First-principles data

compound; space group; theory; result
C2H8AuBrN4S2; No. 15; r2SCAN+rVV10; "average partial charge on gold by Bader partitioning 0.10 e; average partial charge on carbon by Bader partitioning 1.06 e; average partial charge on nitrogen by Bader partitioning -1.30 e; average partial charge on hydrogen by Bader partitioning 0.47 e; average partial charge on sulfur by Bader partitioning -0.02 e; average partial charge on bromine by Bader partitioning -0.75 e"
V5NbC3; No. 12; r²SCAN; "average partial charge on niobium by Bader partitioning 1.06 e; average partial charge on vanadium by Bader partitioning 1.01 e; average partial charge on carbon by Bader partitioning -2.04 e"
Rh3Mg; No. 44; r²SCAN; "average partial charge on magnesium by Bader partitioning 1.60 e; average partial charge on rhodium by Bader partitioning -0.53 e"
Pt4Sr3Ge4; No. 71; r²SCAN; "average partial charge on strontium by Bader partitioning 1.44 e; average partial charge on platinum by Bader partitioning -1.06 e; average partial charge on germanium by Bader partitioning -0.02 e"
InCo6Zr12; No. 204; r²SCAN; "average partial charge on zirconium by Bader partitioning 1.03 e; average partial charge on cobalt by Bader partitioning -1.75 e; average partial charge on indium by Bader partitioning -1.82 e"
C15H9BrClF4IO3; P-1; r2SCAN+rVV10; average partial charge on fluorine by Bader partitioning -0.67 e
Mn7CuLa8O24; No. 123; r2SCAN+U; "average partial charge on lanthanum by Bader partitioning 2.17 e; average partial charge on copper by Bader partitioning 1.13 e; average partial charge on manganese by Bader partitioning 1.83 e; average partial charge on oxygen by Bader partitioning -1.31 e"
AgCrSe2 (silver chromium diselenide); No. 194; r²SCAN; "average partial charge on silver by Bader partitioning 0.27 e; average partial charge on chromium by Bader partitioning 1.28 e; average partial charge on selenium by Bader partitioning -0.78 e"
Ir3Ni2Co; No. 12; r²SCAN; "average partial charge on cobalt by Bader partitioning 0.48 e; average partial charge on nickel by Bader partitioning 0.25 e; average partial charge on iridium by Bader partitioning -0.33 e"
Zn8Pd4Ba; No. 139; r²SCAN; "average partial charge on barium by Bader partitioning 1.20 e; average partial charge on palladium by Bader partitioning -0.64 e; average partial charge on zinc by Bader partitioning 0.17 e"
Ir2ScO6; No. 162; r²SCAN; "average partial charge on scandium by Bader partitioning 2.16 e; average partial charge on iridium by Bader partitioning 1.93 e; average partial charge on oxygen by Bader partitioning -1.00 e"
CuTe2Br; No. 14; r2SCAN+rVV10; "average partial charge on copper by Bader partitioning 0.38 e; average partial charge on tellurium by Bader partitioning 0.09 e; average partial charge on bromine by Bader partitioning -0.57 e"